Simulation summary

cleavage of the Sn–O bond by aqueous F⁻ in the Sn(OH)2F-OSn(OH)3 cluster model of SnO2, 3 additional explicit H₂O, etchant at 1 mol L⁻¹, path starting with binding of the new group at the metal center by LC-ωPBE-D3(BJ)/SMD//B3LYP-D4 (remark: this method missed its lab check; the change with temperature is unreliable; the metal has fewer neighbors than in many solids, so may react far more easily than its film; the metal may hold too few waters; ωB97M-V's barriers on metals are below measured ones; forms with a further bridge, which can be much lower, were left out) => log10(k_Eyring/s⁻¹) per bond at 80 °C with 1 mol/L etchant 4.7
gas-phase ion-pair formation e⁻ + nPrCOOH → CH2C(O)OH⁻ + C2H5⁺ + e⁻, parent molecule: butyric acid by B2GP-PLYP-D3(BJ)//ωB97X-D3(BJ) (remark: not checked against measurements) => minimum energy thermochemically required for the reaction at 0 K 9.90 eV
formation of I⁺ and CoI2 by cleavage of the rearranged molecular ion CoI3⁺ in the gas phase by ωB97M-V//ωB97X-D3(BJ) (remark: not checked against measurements; unsure, as CCSD(T) disagrees; includes a large, rough spin-orbit shift) => ΔE of dissociation at 0 K 2.48 eV
dissociation of adsorbed TaH into adsorbed Ta and H on Si-terminated TaSi2(10-12) by harmonic transition-state theory on RPBE//rev-vdW-DF2 (remark: the surface itself rearranges) => log₁₀ of the forward rate constant kf (s⁻¹) at 200 °C 9.7, log₁₀ of the forward rate constant kf (s⁻¹) at 300 °C 10.3, log₁₀ of the forward rate constant kf (s⁻¹) at 400 °C 10.7